gas-phase reaction SiI3CH2CHCH2 → SiI2CHCHCH2 + HI
functional: transition-state theory on ωB97M-V//PBE0-D3(BJ) with Lindemann falloff
remark: this method missed its lab check on main-group rates
log10 of the rate constant in s⁻¹ (300 °C, in 100 Pa of N2): -14.0

gas-phase reaction Al(dmap)Cl2 → AlHCl2 + CH3N(CH3)CH2C(CH3)O, dmap: 1-dimethylamino-2-propoxide
functional: transition-state theory on PBE0-D3(BJ) with Lindemann falloff
remark: the same calculation in ωB97M-V missed its lab check on main-group rates; the saddle lies below the separated products
log10 of the rate constant in s⁻¹ (300 °C, in 100 Pa of N2): -8.6